compound & space group & case & functional & remark & energy of substitution [eV] \\
\hline
ordered In$_{0.25}$Ga$_{0.75}$Se$_{0.5}$S$_{0.5}$ & P3m1, No. 156 & phosphorus atom occupying a selenium lattice site (site 1 of 2), on 1 of 8 sublattice sites & vdW-DF & doubtful: it includes the strain energy of another functional's geometry & 1.50 \\